First-principles data

1. Ba4Zn2PNAs2 (space group Pm, No. 6), -1.5% biaxial strain in (001), no Poisson relaxation: evGW0@PBEsol (remark: doubtful: the step to a band edge, which was taken from another method's bands, may not hold here) theoretical band-gap energy 1.01 eV
2. SrGa2AsPO7 (space group R3): HSE06+BSE binding energy Eb of the lowest-energy direct exciton 1.026 eV, first bright exciton energy EX 4.055 eV, 589 nm refractive index with excitonic contributions included 1.881
3. Cd7HgS7Se (space group R3m, No. 160), +2% strain applied along the [0001] axis: Stillinger-Weber (force field) average volume per atom 25.5 A^3/atom
4. TaMoCN (space group P3m1, No. 156): PET-OMat-S (machine-learned potential) (remark: without LO-TO splitting) top zone-centre optical mode 701 1/cm